Rb2GaAlO4 (space group I-4); WC; enthalpy of formation -2.3 eV atom⁻¹
rhombohedral ordered Cs0.5RbNa1.5Sb (space group R-3m); vdW-DF3-opt2; enthalpy of formation -0.4 eV atom⁻¹
hexagonal Sr2Ge3Al (space group P-6m2); HSE; enthalpy of formation -0.4 eV atom⁻¹
monoclinic HfRb2Br4I2 (space group C2/m); PET-OMat-S (machine-learned potential); enthalpy of formation -1.6 eV atom⁻¹
Na2Cu2ZrS4 (space group C2/m); HSE; enthalpy of formation -1.2 eV atom⁻¹
tetragonal InCuI4 (space group I-4); GGA-PBEsol; enthalpy of formation -0.6 eV atom⁻¹
monoclinic AgScSe2 (space group C2/m); GGA-PBEsol (remark: doubtful: it relaxed to a cell whose proportions differ from the given one's by over 8%); enthalpy of formation -1.1 eV atom⁻¹
monoclinic SrGeAs2O8 (space group C2/m); RPA@r²SCAN; enthalpy of formation -2.0 eV atom⁻¹